Computed values

Formula & Space group & Functional & Bulk modulus [GPa] \\
\hline
Cu$_2$Ba$_2$O$_3$ & C2/m, monoclinic & DFT-r2SCAN & 52 \\
Ni$_5$SiTe$_2$ & I4/mmm, tetragonal & r2SCAN+rVV10 & 53 \\